{"formula": "CsHBr2", "sg": "I4/mcm, #140", "case": "in the TlHBr2 lattice", "xc": "DFT-PBEsol", "computed smallest direct gap [eV]": 4.995}